Calculated properties

Crystal  Symmetry  Theory  Result
Br8In3K3Zn  R-3m, No. 166  r2SCAN+rVV10  quadrupole coupling size (Zn) 0.358 MHz; highest NQR line (Zn) 0.107 MHz; field gradient Vzz (In) 2.69 ×10²¹ V/m²; field gradient's asymmetry (In) 0.65; quadrupole coupling size (In) 50.2 MHz; highest NQR line (In) 8.07 MHz
Fr3La(AsO4)2  P-3m1  r2SCAN meta-GGA  electron mass (in the ab plane) 0.40 m_e; electron mass (along c) 0.38 m_e